Computed values

As3Nb2Ru3Ti (Imm2, orthorhombic) by r²SCAN → formation energy -0.60 eV/atom
titanium monohydride (TiH) (Ibam, orthorhombic) by GGA-PBEsol → formation energy -0.42 eV/atom
hcp nickel by r²SCAN → formation energy 0.05 eV/atom
Ca3Sr (Fm-3m, cubic) by GGA-PBE → formation energy 0.03 eV/atom
manganese(II) metavanadate (MnV2O6) (C2/m, monoclinic) by GGA-PBE → formation energy -2.18 eV/atom; vs experimental value: formation enthalpy = -477.9 kcal/mol (298 K, calorimetry)
H5Mo3Ru3 (P3m1, trigonal) by r²SCAN → formation energy -0.03 eV/atom
marcasite-type manganese diantimonide by r2SCAN+rVV10 → formation energy -0.13 eV/atom
Br3LuY (C2/m, monoclinic) by r2SCAN+rVV10 → formation energy -1.70 eV/atom
BeHfN2 (P6_3mc, hexagonal) by r²SCAN → formation energy -1.45 eV/atom
boron fluoride oxide (BOF) (P2_1, monoclinic) by r2SCAN+D4 → formation energy -2.74 eV/atom; vs experimental value: B3O3F3 (phase not stated): formation enthalpy = -2454 kJ/mol, or -2.826 eV/atom (298.15 K, solution calorimetry)
KMn3O6 (Cmcm, orthorhombic) by r2SCAN+U → formation energy -1.97 eV/atom
TlBaPO4 (Pnma) by HSEsol → formation energy -2.52 eV/atom
CsHSO4·H2O (P1, triclinic) by r2SCAN+rVV10 → formation energy -1.50 eV/atom
defect chalcopyrite mercury indium selenide by r2SCAN+rVV10 → formation energy -0.58 eV/atom
Au2BaO2 (I4_1/amd, tetragonal) by r²SCAN → formation energy -1.27 eV/atom
cobalt(II) pyroarsenate (Co2As2O7) (P-31m, trigonal) by r2SCAN+U → formation energy -1.40 eV/atom
BrErF2 (P4_2/mnm, tetragonal) by r²SCAN → formation energy -3.67 eV/atom
Br2CuLi4N (Immm, orthorhombic) by r²SCAN → formation energy -1.04 eV/atom
K3NaO8Ru2 (P-3m1, trigonal) by r²SCAN → formation energy -1.48 eV/atom
Au2Lu2Sn (P4_2/mnm, tetragonal) by GGA-PBE → formation energy -0.80 eV/atom
AsLiMn2Te (P4/nmm, tetragonal) by r2SCAN+rVV10 → formation energy -0.64 eV/atom
B3Co2Ta3 (Cmcm, orthorhombic) by GGA-PBE → formation energy -0.65 eV/atom
CGaTaTi (R3m, rhombohedral) by r²SCAN → formation energy -0.70 eV/atom
BrCl3VZn (Pmc2_1, orthorhombic) by r2SCAN+U → formation energy -1.31 eV/atom
Mn2Os2Al (I4/mmm) by r²SCAN → formation energy -0.23 eV/atom
BaOTeZn (R3m, rhombohedral) by HSEsol → formation energy -1.79 eV/atom
Be4TiZr (F-43m, cubic) by r²SCAN → formation energy -0.18 eV/atom
PbGeBr6 (R-3) by rev-vdW-DF2 → formation energy -0.56 eV/atom
Hf4Ir7Si6 (Im-3m, cubic) by r²SCAN → formation energy -1.04 eV/atom
Be12Cu5Y2 (Cm, monoclinic) by GGA-PBE → formation energy -0.16 eV/atom
paralstonite barium calcium carbonate by PBE0 → formation energy -2.36 eV/atom
Br2Cl4O2 (C2, monoclinic) by r2SCAN+D3 → formation energy 0.10 eV/atom